When the (100) surface of BaZn2Bi2 (space group I4/mmm, tetragonal) (7.5 Å thin film) is calculated with r2SCAN (remark: doubtful), the DOS near E_F (about ±0.2 eV) is 0.312 states/eV per atom.
We ran r2SCAN+D3(BJ) on a sheet of InRhF6 (space group C2/m) (1 layer) and found that its formation energy per atom is -2.2 eV/atom.